Calculated properties

With HSE06, we obtain for Cs$_{12}$Ag$_5$CuGeTa$_5$Te$_5$S$_{19}$ (space group P1) a theoretical smallest direct gap of 1.21 eV and a theoretical energy gap including spin-orbit interaction of 1.14 eV.
With r2SCAN+rVV10, we obtain for Ba3SnS (space group Pnma) a theoretical smallest direct gap of 0.97 eV.
With HSE06, we obtain for Rb$_2$Si$_2$O$_5$ (space group Ibam) a theoretical smallest direct gap of 5.95 eV.
With HSE06, we obtain for Hg$_3$MgSe$_4$ (space group P$\bar{4}$3m) a theoretical smallest direct gap of 0.76 eV.